Computed values

| compound | system | functional | remark | result |
|---|---|---|---|---|
| amorphous Al₂O₃ with 7.2 OH per 100 Å² of surface | reaction [C4H12NSi]* + Mo(C6H6)2 → [C4H12NSi]Mo(C6H6)* + C6H6 at a full inhibitor layer of bis(dimethylamino)dimethylsilane (bound by SiMe2(NMe2)2 + H* → SiC4H12N* + C2H7N; 1.8 per nm²), less one molecule per cell,, slab cell with a surface area of 1.11 nm² | HSE06-D3(BJ)//r²SCAN+rVV10 | not checked against measurements; a structure isn't fully relaxed; one patch of a glass that a learned potential made; the slab has a lower form | overall reaction energy, separated reactants to separated products 1.53 eV |
| SiO₂(101) (α-cristobalite) with 4.9 F nm⁻² | ligand transfer F* + AlCl3 → Cl* + AlFCl2, which hands Cl to a top Si atom (originally bonded to 3 O and 1 F), A = 1.63 nm² per surface cell | ωB97M-V//r²SCAN+rVV10 with a CCSD(T) cluster correction | not checked against measurements | binding energy of the reactant on the surface before reaction (negative if bound) -0.67 eV; overall reaction energy, separated reactants to separated products 0.30 eV; E(adsorbed products) − E(separated reactants) -0.48 eV; product desorption energy 0.77 eV |
| bare Mo(110) | Cl atom (bonded to 3 Mo of the surface; one of 3 alike) of reacted SiCl4 (split into ClSi (on Mo) and 3 × Cl (on Mo)), coverage 0.89 per nm² | r²SCAN ΔSCF on r²SCAN+rVV10 geometries | its lab check passed, but had no case like this; other products may be lower | Cl 2p3/2 core-electron binding energy (CEBE) from EF on a scale anchored to one measured line 199.27 eV |
| low-density non-crystalline InGaZnO₄ (mass density 4.75 g/cm³) | O atom (bonded to 1 In, 1 Ga and 1 Zn; 2.87 Å from the defect) at an O vacancy holding one H (charge -1; as H on metal; the missing O was bonded to 2 In and 1 Ga; nearest metals Ga at 1.7 Å, In at 1.9 Å, Ga at 3.3 Å, Zn at 3.6 Å and In at 3.7 Å) | DFT (r2SCAN) | not checked against measurements; a learned potential made the glass; it may ionize in a larger cell; metals trap two of the electrons, and in HSE06 such forms are almost never as stable as charge +1; without the cell's charged background, about 0.2 eV higher per unit of positive charge; with the core hole its sign may differ | O 1s binding energy shift in the initial-state approximation, relative to the O mean in the pristine film -0.40 eV; initial-state O 1s core-level shift (CLS) from the same atom's binding energy in the pristine structure -0.64 eV |